| Formula | System | Method | Remark | ¹¹⁵In isotropic hyperfine coupling constant [MHz] | Principal ¹¹⁵In hyperfine coupling constant of least magnitude [MHz] | Principal ¹¹⁵In hyperfine coupling constant of intermediate magnitude [MHz] | Principal ¹¹⁵In hyperfine coupling constant of greatest magnitude [MHz] |
|---|---|---|---|---|---|---|---|
| amorphous In-Ga oxide (In:Ga = 1:1) | In atom (neighbours O at 2.06, 2.09, 2.11, 2.11 and 2.23 Å; nearest metal Ga at 2.96 Å; 4.76 Å from the defect) at an O vacancy (charge +1; the missing O was bonded to 1 In and 2 Ga; nearest metals Ga at 1.7 Å, In at 1.9 Å, Ga at 2.5 Å, Ga at 3.3 Å and In at 3.4 Å) | DFT-r2SCAN | not checked against measurements; a learned potential made the glass; this method's Ga and In couplings were 30 to 70% too small in two measured radicals; the isotropic part lacks core polarization; this form is never the stable one in HSE06 | 36.4 | 33.9 | 34.2 | 41.1 |